Simulation summary

At the LDA level, Pca2₁ HfO2 with 12.5% Y on cation sites, compensated by vacancies on 3.12% of O sites ((001)-oriented film, ε = 0% (biaxial), one Hf28Y4O62 special quasirandom structure, monodomain, x1 along the long cell axis, x3 along P referenced to fluorite) (remark: not checked against measurements) shows a piezoelectric constant d33,f of a clamped film (along its normal) of -1.94 pm/V.
According to DD-r²SCAN, a defect pair of an O self-interstitial and an O self-interstitial in alpha-Al2O3 (#167) (ground-state configuration in each charge state) (remark: not checked against measurements) has a relaxation volume (charge +2, Fermi level at the valence band top) of 22.7 Å³ and a relaxation volume (charge +2, Fermi level at the conduction band bottom) of 38.8 Å³.
According to r2SCAN, an H atom (of a hydroxyl; nearest O at 0.963 and 2.87 Å; its O has Zn at 1.96 Å (which has 4 O), In at 2.22 Å (5 O)) at interstitial H (charge -1; as a hydroxyl; nearest metals Zn at 2.4 Å, In at 2.7 Å, Ga at 3.0 Å, Zn at 3.4 Å and Zn at 4.0 Å) in amorphous InGaZnO4 of low density (4.75 g/cm³) (remark: such values missed their lab check, which had only other elements; a learned potential made the glass; metals trap two of the electrons, and in HSE06 such forms are almost never as stable as charge +1; includes a lasting rearrangement of the glass) has a quadrupole coupling C_Q of ²H of 0.317 MHz and a field-gradient asymmetry η of 0.02.
At the PBEsol on HSE06 geometries level, a substitutional N impurity at the O site in monoclinic HfO2 (charge +2, spin 1/2, on the O site with 3 Hf at a mean 2.08 Å, about C1 symmetry, nucleus: N with 1 O at 1.39 Å and 2 Hf at 2.14 to 2.24 Å, part of the defect and with the most spin) shows an isotropic ¹⁴N hyperfine coupling a of 22.2 MHz, an axial ¹⁴N hyperfine coupling b (A∥ = a + 2b) of 35.8 MHz, a quadrupole coupling eQVzz/h of ¹⁴N of -6.59 MHz and a net spin on the atom (in its Voronoi cell) of 0.703 electrons.
According to a collision-limit estimate on ωB97M(2)//PBE0-D3(BJ), the gas-phase reaction Rh(MeCp)(C2H4)2 → Rh(C2H4)2 + MeCp (remark: not checked against measurements; far from the other functionals) has a log10 of an upper bound on the high-pressure rate constant in s⁻¹ (200 °C) of -21.6, a log10 of an upper bound on the high-pressure rate constant in s⁻¹ (300 °C) of -14.3 and a log10 of an upper bound on the high-pressure rate constant in s⁻¹ (400 °C) of -9.1.
At the r²SCAN ΔSCF on r²SCAN+rVV10 geometries level, a Cl atom (in Cl3Hf; bonded to Hf) of the adsorbed product of the step HfCl4 → HfCl3* + Cl* on clean m-ZrO2(-111) (adsorbate coverage of 0.75 per nm²) (remark: not checked against measurements; the product may have lower forms) shows a core-level Cl 2p3/2 binding-energy shift (relative to Cl bonded to Hf in gaseous HfCl4) of -1.72 eV, an initial-state part of the Cl 2p3/2 shift (relative to Cl bonded to Hf in gaseous HfCl4) of -0.71 eV and a final-state (screening) part of the Cl 2p3/2 shift (relative to Cl bonded to Hf in gaseous HfCl4) of -1.01 eV.
At the r²SCAN+rVV10 level, the band of the antisymmetric C-H stretch of CH3 bonded to O (6 modes per cell) at the reacting site after the step O-H* + Hf(OMe)4 → O-Hf(OMe)3* + MeOH on α-cristobalite SiO2(101) slab bearing 4.9 single silanols (≡Si-OH) per square nanometer of surface (cell area 1.6 nm²) (remark: not checked against measurements; the product may have lower forms) shows an infrared intensity (per cell, field normal to the surface) of 38 km/mol.
According to PBEsol, In-doped zinc-blende AlN (50% of cations replaced) (σ = 0, single SQS configuration, Al24In24N48) (remark: not checked against measurements) has an energy relative to the wurtzite phase of 12.2 meV per formula unit.